{"compound": "AcTcGe3", "space_group": "Pm-3n", "method": "DFT (r2SCAN)", "K0 [GPa]": 99}